tetragonal FeIr6Cu (P4/mmm), uniaxial strain ε = -2.4% along [110] / HSE12s / density of states within about 0.2 eV of the Fermi level 0.634 states/eV per atom / spin polarisation near the Fermi level -32.88 % / largest spin moment on one atom 3.817 μB
hexagonal Ru7Mo3 (P-6m2), with the lattice vectors of Ru7Co3 / r²SCAN / density of states within about 0.2 eV of the Fermi level 0.770 states/eV per atom
Ca2IrGaO6 (C2/m) / r2SCAN+rVV10 / density of states within about 0.2 eV of the Fermi level 0.375 states/eV per atom / spin polarisation near the Fermi level -98.36 % / largest spin moment on one atom 1.113 μB
tetragonal TaV2Ge2 (P4/mbm), uniaxial strain ε = +2% along [100] / GGA-PBEsol / density of states within about 0.2 eV of the Fermi level 0.792 states/eV per atom / energy relative to the unstrained cell -0.511 meV/atom / uniaxial stress, positive in tension 1.752 GPa
LaAuSbBi (Pmm2), -1% uniaxial strain along [001] / vdW-DF-C09 / density of states within about 0.2 eV of the Fermi level 0.352 states/eV per atom
tetragonal Cu3GeTe4 (I-42m) / HSE / density of states within about 0.2 eV of the Fermi level 0.413 states/eV per atom
orthorhombic MoPt2 (Immm), biaxially strained by +2% in the (010) plane, cell otherwise fixed / GGA-PBEsol / density of states within about 0.2 eV of the Fermi level 0.627 states/eV per atom / mean Fermi velocity 5.148 10⁵ m/s / energy relative to the unstrained cell 23.48 meV/atom / mean in-plane stress, positive in tension 11.93 GPa
Mg2Cd3AuCu2 (C222) / MS-B86bl / density of states within about 0.2 eV of the Fermi level 0.231 states/eV per atom